the (1 1 0) In8Sn3 surface [C2/m] (4.3 Å slab) was studied in HISS, where its vacuum work function equals 4.21 eV.

The (11-20) surface of Ba6IrPt [R-3] (7.6 Å film) was studied in TASK, where its vacuum work function equals 1.60 eV.

the (10-10) Zr2NiP2 surface [P63/mmc] (6.5 Å slab) was studied in DFT-LDA (remark: doubtful), where its vacuum work function equals 3.70 eV.

A 2D sheet of IrCo3Te8 [C2/m] (1L) was studied in rVV10, where its vacuum work function equals 5.03 eV.

A (100)-cut slab of TiCo4Ge6 (≈9-Å-thick layer with the outermost Co substituted by Ir, indices in the ordered crystal's lattice basis) was studied in DFT (PBEsol), where its vacuum work function equals 4.88 eV.

Within r2SCAN meta-GGA, the (0 0 1) MgScZn3 surface [Cmcm] (4.3 Å slab) is found to have a vacuum work function of 4.01 eV.

Within MS0, the (100) surface of LaNbPO [P4/nmm] (8.0 Å film) is found to have a vacuum work function of 3.41 eV.

Within DFT (PBEsol), the (1 1 0) Ni4CuAl3 surface [P4/mmm] (4.1 Å slab) is found to have a vacuum work function of 4.70 eV.

Within DFT (PBEsol), a (100)-cut slab of Sc2ZrIn (approximately 13 Å in thickness, {110}-oriented with respect to the parent tetragonal axes) is found to have a vacuum work function of 3.53 eV.

the (1 0 0) Zr4TaC4 surface [I4/m] (14.5 Å slab) was studied in DFT (PBEsol), where its vacuum work function equals 3.36 eV.

the (1 1 0) Mg3Zn2In surface [P4/mmm] (4.6 Å slab) was studied in HISS, where its vacuum work function equals 3.96 eV.

Within r2SCAN meta-GGA, the (1 0 1) Zr2Ta2Rh surface [I4/mmm] (9.7 Å slab) is found to have a vacuum work function of 3.10 eV.

The (100) surface of Ag2ZnIn [I4/mmm] (6.2 Å film) was studied in r2SCAN meta-GGA, where its vacuum work function equals 4.24 eV.

Within r2SCAN+SOC, the (1 1 0) simple cubic Po surface (11.7 Å slab) is found to have a vacuum work function of 4.39 eV.

the (1 1 0) MgPdAu6 surface [Fmmm] (7.0 Å slab) was studied in r2SCAN meta-GGA, where its vacuum work function equals 4.99 eV.

Within HSE06 hybrid DFT, the (0 0 1) Pd3AgZn surface [C2/m] (14.1 Å slab) is found to have a vacuum work function of 4.34 eV.

A (110)-cut slab of Zr2Al3 (~9 Å slab cut parallel to {210} of the cubic parent structure, with Zn occupying the outermost Al sites) was studied in HSE06 hybrid DFT, where its vacuum work function equals 3.37 eV.

Within r2SCAN meta-GGA, the (1 1 0) MgVCo2 surface [P4/mmm] (6.1 Å slab) (remark: doubtful) is found to have a vacuum work function of 4.44 eV.

Within r2SCAN+rVV10, the (110) surface of Zr2Ti3Ni2 [C2/m] (14.3 Å film) is found to have a vacuum work function of 3.92 eV.

Within HSE06 hybrid DFT, the (0 0 1) Au5Ag6Ga surface [Immm] (17.9 Å slab) is found to have a vacuum work function of 4.45 eV.

Within vdW-DF3-opt2, the (110) surface of Zr2TiNbN4 [P4mm] (4.4 Å film) is found to have a vacuum work function of 3.26 eV.

A (11-20)-cut slab of TaWC2 (thickness of about 7 Å, with substitution of the outermost Ta by Ti) was studied in HISS (remark: doubtful), where its vacuum work function equals 4.48 eV.

Cl substituting for O in a sheet of Sr2ZnO2I2 (1 in 8) was studied in DFT (PBEsol) (remark: doubtful), where its vacuum work function equals 3.21 eV.

the (0 0 1) YRuSn2 surface [Cmcm] (3.7 Å slab) was studied in r2SCAN meta-GGA, where its vacuum work function equals 4.18 eV.